BEEF-vdW run on Ga7P6Sb (space group Cm) (remark: doubtful) finished: effective mass of electrons = 0.22 m_e
GLLB-SC run on YGaCl6 (space group R-3) finished: effective mass of electrons = 1.02 m_e
r2SCAN run on Na2CdMnCl6 (space group R3) finished: effective mass of electrons = 0.47 m_e
r2SCAN+D3(BJ) run on C12H14Cl4N4O2Pt (space group P-1), at 6 GPa finished: effective mass of electrons = 2.31 m_e
PBEsol run on In2Ga2P3As (space group Pm) (remark: doubtful: the gap is so narrow that the bands may be inverted) finished: effective mass of electrons = 0.05 m_e
r2SCAN+D3(BJ) run on helium (space group Fm-3m) (remark: doubtful: two programs disagree under rVV10) finished: effective mass of electrons = 2.16 m_e
PBEsol run on ZnAl2O4 spinel (space group Fd-3m), +3.6% biaxial strain in the (111) plane finished: effective mass of electrons = 0.32 m_e
r2SCAN run on Mg2MnCdSeTe3 (space group Pm), on the lattice of Mg2CdHgSeTe3 finished: effective mass of electrons = 0.17 m_e
r2SCAN run on MgCd2Zn2O5 (space group P1), -3% biaxial strain in the (001) plane finished: effective mass of electrons = 0.18 m_e
r2SCAN run on copper(II) niobate (space group C2/m) (remark: not the ground state) finished: effective mass of electrons = 2.76 m_e
OFR2 run on caesium hexafluoroosmate(V) (space group R-3m), -0.5% uniaxial strain along [1-100] (remark: doubtful) finished: effective mass of electrons = 5.68 m_e
rVV10 run on alpha-perfluoromethane (space group C2/c) finished: effective mass of electrons = 0.67 m_e
r2SCAN run on Ca4MgCdP2As2 (space group Cm), +0.5% biaxial strain in the (001) plane finished: effective mass of electrons = 0.39 m_e
r2SCAN+D3(BJ) run on C38H40Cl6N6O2S2 (space group P-1), at 0.5 GPa (remark: doubtful) finished: effective mass of electrons = 0.98 m_e
r2SCAN+D3(BJ) run on C7H6N4Te3 (space group P-1) finished: effective mass of electrons = 1.06 m_e
r2SCAN run on Al5Ga3N8 (space group C222), -1.5% uniaxial strain along [100] finished: effective mass of electrons = 0.34 m_e
r2SCAN run on In2Ga2GeO8 (space group C2/m), -1% biaxial strain in the (001) plane finished: effective mass of electrons = 0.26 m_e
PBEsol run on Bi2Si2O7 (space group C2/m), +1% biaxial strain in the (001) plane finished: effective mass of electrons = 0.76 m_e
SG4 run on MgZn6S6Se (space group R3m), at 0.5 GPa finished: effective mass of electrons = 0.16 m_e
rev-vdW-DF2 run on 2H-tungsten(IV) telluride (space group P6_3/mmc) finished: effective mass of electrons = 0.42 m_e
PBEsol run on Ca4Sn2S3O5 (space group Pm), +1% biaxial strain in the (001) plane, other dimensions held finished: effective mass of electrons = 0.31 m_e
HSE06 run on Au2CdSiS2Se2 (space group C2) finished: effective mass of electrons = 0.22 m_e
TASK run on MgHgZnSe3 (space group P6_3mc), at 6 GPa finished: effective mass of electrons = 0.16 m_e
r2SCAN+rVV10 run on PtSeO4 (space group Cmcm), at 5 GPa finished: effective mass of electrons = 0.53 m_e